rev-vdW-DF2 gives the Langmuir–Hinshelwood step N(CH3)2* + NH3* → HN(CH3)2* + NH2* on Mo(110) (remark: this method missed its lab check) a transition-state energy relative to the separately adsorbed reactants of 0.80 eV.
r²SCAN+rVV10 gives the reaction La(py)2* + 3 Cl* → La vacancy + LaCl3(py)2(g) (py = pyridine) at a top La atom (originally bonded to 8 Cl) on LaCl3 (10-10) (surface unit cell of 1.96 nm²) (remark: not checked against measurements; a state may be metastable) a desorption energy (E_des) of the etch product of 4.23 eV.
r²SCAN+rVV10 on rev-vdW-DF2 geometries predicts that isolated Ni atom on substrate-free 1H-TaS2 single layer with a through-thickness S divacancy, one S atom missing from each face at the same lateral site (remark: not checked against measurements; noisy, as this method makes the sheet falsely magnetic) has a penetration barrier through the sheet from the landing site of 0.81 eV.
r²SCAN with semicore states predicts that the 18 In atoms in amorphous indium zinc oxide with an atomic In:Zn ratio of 1:3 (defect-free, melt-quenched sample 1) (remark: such values missed their lab check, which had only other elements; a learned potential made the glass) has a site-averaged absolute value of C_Q for ¹¹⁵In (all In sites) of 220 MHz, a mean absolute value of C_Q (e²qQ/h) for ¹¹⁵In in the 8 InO5 polyhedra of 240 MHz and a mean absolute value of C_Q (e²qQ/h) for ¹¹⁵In in the 9 InO6 polyhedra of 210 MHz.
scalar-relativistic LDA gives a two-atom system of uncharged Mg and Pb in free space (collision treated classically, repulsive wall only, lowest state found, as a function of relative translational energy) (remark: not checked against measurements) a momentum-transport cross section for collisions at 100 eV of 4.09 Å², a momentum-transport cross section for collisions at 300 eV of 2.49 Å², a momentum-transport cross section for collisions at 1000 eV of 1.27 Å² and a momentum-transport cross section for collisions at 3000 eV of 0.635 Å².
ωB97M-V/SMD//B3LYP-D4 gives the third transition state in the aqueous cleavage of the Si-Si bond of Si(SiH3)(OH)2-SiH3 (a cluster model of silicon) by F⁻ (3 further explicit waters, etchant at 1 mol/L, associative path; at this point: H transfer) an intrinsic atomic orbital (IAO) charge on the Si center of 1.58 e and a charge of the departing Si atom in the intrinsic atomic orbital basis of -0.09 e.
DFT-HSE06 gives N on O's site next to Si on In's site in bixbyite In2O3 (space group Ia-3) (charge +1, spin 1/2, on the In site with 6 O at a mean 2.19 Å, about C1 symmetry) (remark: this charge is never the stable one) a spin population summed over all In atoms of -0.02 electrons, a spin population summed over all N atoms of 0.91 electrons, a spin population summed over all O atoms of 0.11 electrons and a spin population summed over all Si atoms of 0.00 electrons.
DFT-r2SCAN predicts that an interstitial metal impurity, Ag, in hydrogenated amorphous Si with 10 at.% H (0 charge state, average over supercells) (remark: not checked against measurements; a learned potential made the glass; charge or spin leaves the guest in some cells; a saddle is unconfirmed) has a diffusion barrier for 10 Å of travel starting at the global-minimum site of 1.40 eV.
r²SCAN+rVV10 gives SiCl4(ads) on clean Ag(111) (molecular adsorption, coverage 0.87 nm⁻²) (remark: at best metastable, as a reacted form is lower in r2SCAN+rVV10) a closest nonbonded contact between adsorbate Cl and surface Ag of 3.24 Å and a largest change in Si-Cl bond length on adsorption of 0.005 Å.
vdW-DF2 predicts that BMe3 adsorbed on bare TiN(100) (molecular adsorption, coverage 0.86 nm⁻²) (remark: the same calculation in r2SCAN+rVV10 missed its lab check) has a binding energy to the surface (negative if bound) of -0.46 eV.
rev-vdW-DF2 gives the reaction SiHOC(CH3)(CHC(CH3)(O))* → SiOC(CH3)(CHC(CH3)(O))* + H* on Si-terminated IrSi(011) (axes b < a < c) a dTS(Si-H), breaking bond of 2.05 Å, a magnitude of the TS imaginary frequency with the slab atoms held fixed of 271 cm⁻¹, a net Bader charge on the adsorbate in the activated complex of -0.56 e and a zero-point energy contribution to the forward activation barrier of -0.08 eV.
ωB97M-V/C-PCM//B3LYP-D4 with no outer waters predicts that the aqueous equilibrium [Mn(H2O)6]²⁺ + C6H5O7³⁻ ⇌ [Mn(C6H5O7)(H2O)4]⁻ + 2 H2O (ligand, in any protonation state: citrate) (remark: the same calculation in ωB97M-V/SMD missed its lab check) has a log10 of the association constant at 25 °C of 25.1.
transition-state theory on optB88-vdW//r²SCAN+rVV10 predicts that HfCl4 adsorbed on Cu2O(100) with 5.6 bridging OH per 100 Å² (model for the native oxide on copper) (1.43 nm² surface unit cell) (remark: not checked against measurements) has a kB T² d ln k_des/dT for molecular desorption at 250 °C of 1.44 eV, a base-10 logarithm of the rate constant for desorption of the intact molecule in s⁻¹ at 150 °C of 0.0, a base-10 logarithm of the rate constant for desorption of the intact molecule in s⁻¹ at 250 °C of 3.3, a base-10 logarithm of the rate constant for desorption of the intact molecule in s⁻¹ at 350 °C of 5.5 and a base-10 logarithm of the rate constant for desorption of the intact molecule in s⁻¹ at 450 °C of 7.1.
r²SCAN+rVV10 predicts that isolated Rh atom on substrate-free 1H-MoTe2 single layer with a through-thickness Te divacancy, one Te atom missing from each face at the same lateral site (at the lowest-energy site) has an atom-to-midplane distance of the sheet of 0.44 Å, a q_Bader(Rh) of -0.60 e, a Hirshfeld magnetic moment of Rh of 0.22 μB, a total magnetization of 1 μB and a shortest rhodium–molybdenum distance of 2.38 Å.
RPBE//rev-vdW-DF2 predicts that NH2* dissociation to NH* + H* at the (0001) surface of cobalt (remark: not checked against measurements) has a surface reaction energy ΔE, each adsorbate in its own cell of -0.29 eV.
PBEsol on r²SCAN geometries gives interstitial Ag in amorphous NbN (starting positions at the largest voids, after relaxation, mean over sites) (remark: not checked against measurements; a learned potential made the glass; the glass settled further at some sites) a solution energy relative to bulk Ag of 1.20 eV.
LAK + Landauer transport predicts that the Ru(0001)/Si/Ru(0001) sandwich (hcp Ru, 3.5 Si atoms per nm²) (stack order bottom → top, close-packed rows ∥) (remark: the same calculation in r2SCAN missed its lab check on sharp joins of pure metals; an idealized interface) has a RA of 0.453 fΩ m², an average reflection probability R of 43.6 % and a Landauer G/A of 0.9632 ×10¹⁵ S/m².
PBEsol + Boltzmann transport gives Si-terminated MnP-type NiSi(001) with 15.6 O atoms per nm², deposited at random and annealed (2-sample average, termination cut with the top plane 0.59 Å above the next (Ni) plane, 103 Å² surface supercell) (remark: the same calculation in r2SCAN missed its lab check on pure metals; the bare face reconstructs in this cell) a diffusivity of surface scattering, 1 - p (0 if perfectly specular) of 0.539, a direction-averaged (ρ − ρ_bulk)·d per surface of a thick film of 9.35 μΩ cm nm, a one surface's contribution to (ρ − ρ0)d in a thick film with current along [010] of 13.96 μΩ cm nm and a one surface's contribution to (ρ − ρ0)d in a thick film with current along [100] of 4.69 μΩ cm nm.
DFT (LDA) gives polar orthorhombic (Pca21) ZrO2 with Be on 9.38% of the cation sites and compensating vacancies on 4.69% of the O sites (stress-free, one quasi-random Zr29Be3O61 cell, single domain, axis 1 the long one and 3 along the polarization as counted from fluorite) (remark: not checked against measurements; the polar phase is strongly distorted; a more distorted form of the stress-free polar phase is lower) an elastic modulus C11 of 334 GPa, an elastic modulus C22 of 349 GPa, an elastic modulus C33 of 347 GPa, an elastic modulus C23 of 121 GPa, an elastic modulus C13 of 123 GPa and an elastic modulus C12 of 140 GPa.
rev-vdW-DF2 predicts that the reaction of adsorbed Al(CH3) with adsorbed H to give adsorbed Al and adsorbed CH4 on the Al/Sc-terminated (111) surface of Al3Sc (remark: this method puts whole depositions too far uphill) has a surface reaction energy ΔE, each adsorbate in its own cell of 0.23 eV.
ωB97M-V/C-PCM//B3LYP-D4 predicts that Si–Ge bond cleavage in SiH2(GeH3)-GeH3 (a cluster model of SiGe) by HF in aqueous solution (plus 3 explicit H2O, etchant conc. 1 M, proceeding associatively) (remark: this method missed its lab check) has a ΔG of the reactant complex vs. separated reactants (25 °C) of 44.4 kJ mol⁻¹, a relative free energy ΔG of the adduct IM1 at 25 °C (separated reactants taken as zero) of 94.1 kJ mol⁻¹, a ΔG(isolated reactants → transition state 2) for cleavage of the Si–Ge bond at 25 °C of 108.5 kJ mol⁻¹, a ΔG(IM2) relative to isolated reactants (bond cleaved, new group on central atom, T = 25 °C) of 101.7 kJ mol⁻¹ and a Gibbs free energy of the product complex relative to the separated reactants at 25 °C of -30.9 kJ mol⁻¹.
rev-vdW-DF2//r²SCAN+rVV10 gives phenol adsorbed on amorphous Si3N4 with 4.3 NH2 and 4.3 NH per nm² (1.16 nm² cell) (remark: not checked against measurements; one patch of a glass that a learned potential made; the slab has a lower form) a molecular adsorption energy (negative if bound) of -1.01 eV.
rev-vdW-DF2//r²SCAN+rVV10 predicts that the reaction Al* + 3 F* + 3 SiH4(g) → Al vacancy + AlH3(g) + 3 SiH3F(g) at a top Al atom (originally bonded to 4 F and 2 O) on AlOF in amorphous form (rebuilt surface, 1.39 nm² simulation cell) (remark: r2SCAN+rVV10 missed its lab check on which materials etch; one site of one small amorphous model) has an overall ΔE per removed atom of 6.48 eV.
r²SCAN-D4//ωB97X-D3(BJ) gives the gas-phase ligand exchange Sn(N(CH3)2)4 + AlH3 → SnH(N(CH3)2)3 + AlH2(N(CH3)2) (remark: not checked against measurements) a ΔH_rxn at 298 K of -101.9 kJ mol⁻¹.